Calculated properties

| Formula | Case | Theory | Remark | Result |
|---|---|---|---|---|
| La/Al co-doped SrTiO3 perovskite (1 La replacing Sr and 1 Al replacing Ti per 4 f.u.) | lowest arrangement found, (111) film at -2% biaxial strain, space group P1 | r2SCAN+rVV10 | not checked against measurements; for one orientation of the dopants | La effective coordination number 10.8; maximum La displacement from the ideal position 0.09 Å; average distance from Ti to its bonded neighbors 1.933 Å; d_min of Ti bonds 1.908 Å; Ti effective coordination number 6; maximum Ti displacement from the ideal position 0.03 Å |
| rutile TiO2 | (111) film at -3% biaxial strain, space group Cm, the ideal rutile cell's axes a ≤ b | LDA | not checked against measurements; functionals disagree on how polar it is; the cell is polar, so this may be a frozen ferroelectric's response; undoped rutile TiO2 comes out much too soft | ionic polarization calculated from formal charges 4.4 μC/cm2 |